DFT results

sodium aluminum antimonide (Na7Al2Sb5) in No. 11; r2SCAN+rVV10; mean Na Bader volume 10.7 Å^3; mean Al Bader volume 11.5 Å^3; mean Sb Bader volume 54.8 Å^3
magnesium iridium zinc silicide (MgIrZnSi) in No. 187; r²SCAN; mean Mg Bader volume 5.5 Å^3; mean Ir Bader volume 27.8 Å^3; mean Zn Bader volume 15.1 Å^3; mean Si Bader volume 13.7 Å^3